Computed values

RPBE gives the (101) surface of Nb3Ir5 [I4/mmm] a DFT-RPBE adsorption energy E_ad of molecularly adsorbed CO of -1.74 eV.
RPBE gives the (11-22) facet of B1 Mn5 Si3 [P6_3/mcm] a DFT-RPBE adsorption energy E_ad of molecularly adsorbed CO of -1.48 eV.
RPBE gives the (101) facet of Nd1 Ni1 Sb2 [P4/nmm] a DFT-RPBE adsorption energy E_ad of molecularly adsorbed CO of -1.26 eV.